Simulation summary

Within DFT (PBEsol), substitutional Zr on the Ti site (Zr_Ti) in tetragonal TiNiSi2 in #123 (12.5% Zr substitution) is found to have a D(E) averaged from about 0.4 eV below to about 0.4 eV above E_F of 0.499 states/eV per atom. Within DFT-LDA, tetragonal PdGa5 in #140 is found to have a D(E) averaged from about 0.4 eV below to about 0.4 eV above E_F of 0.266 states/eV per atom. Within r2SCAN meta-GGA, As substituting for Te in Pt2SSe2Te in Pm (25% As) is found to have a D(E) averaged from about 0.4 eV below to about 0.4 eV above E_F of 0.222 states/eV per atom. hexagonal BaCuP in #194 was studied in DFT (PBE), where its D(E) averaged from about 0.4 eV below to about 0.4 eV above E_F equals 0.201 states/eV per atom. A neutral vacancy on the Ir sublattice (V_Ir) in trigonal RuIr2Si6 in #164 (calculated in a cell of 36 atoms) was studied in LAK, where its D(E) averaged from about 0.4 eV below to about 0.4 eV above E_F equals 0.309 states/eV per atom. orthorhombic ordered W0.8Mo0.2Si2 in #69 was studied in r2SCAN meta-GGA, where its D(E) averaged from about 0.4 eV below to about 0.4 eV above E_F equals 0.098 states/eV per atom. K2BiSbO6 in P4/mmm was studied in DFT (PBEsol) (remark: doubtful), where its D(E) averaged from about 0.4 eV below to about 0.4 eV above E_F equals 0.270 states/eV per atom. Substitutional N on the O site (N_O) (next to 3 Cu and 1 Zn) in trigonal CuZnO2 in #156 (1-in-18 replacement) was studied in DFT (PBEsol), where its D(E) averaged from about 0.4 eV below to about 0.4 eV above E_F equals 0.706 states/eV per atom. Substitutional Sb on the Sn site (Sb_Sn) in rhombohedral SnCdSeTe in #160 (1-in-7 replacement) was studied in r2SCAN+SOC, where its D(E) averaged from about 0.4 eV below to about 0.4 eV above E_F equals 0.165 states/eV per atom. A neutral vacancy on the Ge sublattice (V_Ge) in trigonal Pb3C2Ge in #156 (calculated in a cell of 24 atoms) was studied in DFT (PBE), where its D(E) averaged from about 0.4 eV below to about 0.4 eV above E_F equals 0.273 states/eV per atom. Within DFT (PBE), a neutral vacancy on the N sublattice (V_N) in trigonal HfNbN2 in #156 (calculated in a cell of 36 atoms) is found to have a D(E) averaged from about 0.4 eV below to about 0.4 eV above E_F of 0.370 states/eV per atom. Substitutional Al on the Si site (Al_Si) (site 2 of 7) in monoclinic ordered Si3.5Ge0.5C3 in #8 (14.3% Al substitution) was studied in GFN1-xTB (tight binding), where its D(E) averaged from about 0.4 eV below to about 0.4 eV above E_F equals 0.158 states/eV per atom. Within RPBE, a neutral H interstitial in AgAl in Pmmn (under -1.2% of biaxial strain in the (010) plane, 32-atom cell) is found to have a D(E) averaged from about 0.4 eV below to about 0.4 eV above E_F of 0.270 states/eV per atom. Within PBE+D3(BJ), substitutional As on the S site (As_S) (next to 3 Ta) in hexagonal TaMoS4 in #187 (-1.2% equibiaxial strain parallel to (0001), As doping level 6.25%) is found to have a D(E) averaged from about 0.4 eV below to about 0.4 eV above E_F of 0.366 states/eV per atom. Within DFT (PBEsol), monoclinic Ni2Pt2GeSi3 in #6 is found to have a D(E) averaged from about 0.4 eV below to about 0.4 eV above E_F of 0.316 states/eV per atom. A neutral C vacancy (site 2 of 3) in Ti2Ta2C3 in R3m (28-atom cell) was studied in DFT (PBEsol) (remark: doubtful: the average over energy may be far from the value at the Fermi level itself, and can even change the other way), where its D(E) averaged from about 0.4 eV below to about 0.4 eV above E_F equals 0.577 states/eV per atom. N substituting for O (6-fold site) in Sr2HfRuO6 in I4/m (16.7% N) was studied in DFT (PBEsol), where its D(E) averaged from about 0.4 eV below to about 0.4 eV above E_F equals 0.397 states/eV per atom, its spin polarization around the Fermi energy equals 7.25 %, its total spin magnetic moment of the cell equals 1.768 Bohr magnetons and its maximum local spin moment equals 0.995 Bohr magnetons. Within DFT (PBE), MoSi4C5 in R3m (remark: doubtful: the average over energy may be far from the value at the Fermi level itself, and can even change the other way) is found to have a D(E) averaged from about 0.4 eV below to about 0.4 eV above E_F of 0.188 states/eV per atom. Within DFT (PBE), a neutral Zr-on-Hf antisite defect (Zr_Hf) in cubic ordered Hf0.25Zr0.75C in #221 (calculated in a cell of 32 atoms) is found to have a D(E) averaged from about 0.4 eV below to about 0.4 eV above E_F of 0.154 states/eV per atom. A neutral Ta vacancy in TaN in P-3m1 (36-atom cell) was studied in DFT (PBEsol), where its D(E) averaged from about 0.4 eV below to about 0.4 eV above E_F equals 0.309 states/eV per atom. Within GFN1-xTB (tight binding), P substituting for Si (next to 1 C) in Si4CGe3 in R3m (1 in 16) is found to have a D(E) averaged from about 0.4 eV below to about 0.4 eV above E_F of 0.175 states/eV per atom. Substitutional Mn on the Mo site (Mn_Mo) (site 2 of 2) in hexagonal Mo3CrN4 in #187 (1-in-12 replacement) was studied in DFT (PBE), where its D(E) averaged from about 0.4 eV below to about 0.4 eV above E_F equals 0.547 states/eV per atom, its spin polarization around the Fermi energy equals 1.48 %, its total spin magnetic moment of the cell equals 2.408 Bohr magnetons and its maximum local spin moment equals 2.329 Bohr magnetons. Within DFT (PBEsol), As substituting for Ge (2-fold site) in SnSi3C2Ge2 in Pmm2 (under +3% of biaxial strain in the (001) plane (on the ordered crystal's own axes), 1 in 8) is found to have a D(E) averaged from about 0.4 eV below to about 0.4 eV above E_F of 0.234 states/eV per atom. Within DFT (PBE), substitutional O on the N site (O_N) (site 2 of 2) in rhombohedral Zr4CN3 in #166 (16.7% O substitution) is found to have a D(E) averaged from about 0.4 eV below to about 0.4 eV above E_F of 0.321 states/eV per atom. Within r2SCAN meta-GGA, substitutional Zr on the Hf site (Zr_Hf) in tetragonal HfTi2N3 in #139 (1-in-5 replacement) is found to have a D(E) averaged from about 0.4 eV below to about 0.4 eV above E_F of 0.382 states/eV per atom. Within DFT (PBEsol), a neutral vacancy on the Ge sublattice (V_Ge) (next to 4 Si) in trigonal SnSi2Ge3 in #156 (calculated in a cell of 24 atoms) is found to have a D(E) averaged from about 0.4 eV below to about 0.4 eV above E_F of 0.237 states/eV per atom. hexagonal TaNb2N3 in #187 was studied in AM05, where its D(E) averaged from about 0.4 eV below to about 0.4 eV above E_F equals 0.110 states/eV per atom. Nb2CN in Imm2 was studied in r2SCAN meta-GGA, where its D(E) averaged from about 0.4 eV below to about 0.4 eV above E_F equals 0.487 states/eV per atom. Within DFT (PBE), orthorhombic NiAl3 in #65 is found to have a D(E) averaged from about 0.4 eV below to about 0.4 eV above E_F of 0.408 states/eV per atom. Substitutional Cl on the S site (Cl_S) (site 1 of 4) in orthorhombic Mo3ReS8 in #25 (12.5% Cl substitution) was studied in r2SCAN meta-GGA, where its D(E) averaged from about 0.4 eV below to about 0.4 eV above E_F equals 0.419 states/eV per atom. hexagonal Ag2O was studied in DFT (PBEsol), where its D(E) averaged from about 0.4 eV below to about 0.4 eV above E_F equals 0.562 states/eV per atom. Within DFT (PBEsol), a sheet of WVSe3S is found to have a D(E) averaged from about 0.4 eV below to about 0.4 eV above E_F of 0.492 states/eV per atom and a mixing energy relative to isostructural WVS4 and WVSe4 sheets of -2.758 meV atom⁻¹.